Calculated properties

Fe$_{2}$Pt$_{3}$Pd$_{3}$ (P$\bar{4}$m2) | EAM (force field) | C44 98.20 GPa | Poisson's ratio (Voigt–Reuss–Hill average) 0.368 | longitudinal wave speed c$_{L}$ in a polycrystal 4.742 km/s | S-wave velocity of the polycrystalline material 2.166 km/s | Debye temperature derived from elastic moduli 302.7 K
LiAgCl$_{2}$ (R$\bar{3}$m) | GW (G0W0 from PBEsol) | theoretical lowest direct band-gap energy E$_{dir}$ 4.850 eV